Calculated properties

With r2SCAN, we obtain for rhombohedral Mg2Zn16Ga (R3m) an imaginary dielectric function ε2 (interband only) at 3 eV of 11 and an imaginary dielectric function ε2 (interband only) at 5 eV of 2.0.
With r²SCAN+U, we obtain for monoclinic CdFe(SO4)2 (C2/m) a S NQCC (absolute value) of 1.20 MHz and a highest pure quadrupole resonance frequency of sulfur of 0.688 MHz.
Calculations on cubic Nb6GaGe (Pm-3) with r2SCAN yield an imaginary dielectric function ε2 (interband only) at 0.5 eV of 113, an imaginary dielectric function ε2 (interband only) at 0.75 eV of 57, an imaginary dielectric function ε2 (interband only) at 1 eV of 33, an imaginary dielectric function ε2 (interband only) at 1.25 eV of 36, an imaginary dielectric function ε2 (interband only) at 1.5 eV of 33 and an imaginary dielectric function ε2 (interband only) at 2 eV of 26.
Calculations on tetragonal La2ScIn (P4/mmm) with r2SCAN yield a Vzz(La) of 13.1 ×10²¹ V/m², an EFG asymmetry parameter η at the La site of 0.97, a La NQCC (absolute value) of 65.2 MHz, a highest pure quadrupole resonance frequency of lanthanum of 12.6 MHz, a Vzz(Sc) of -0.33 ×10²¹ V/m² and an EFG asymmetry parameter η at the Sc site of 0.00.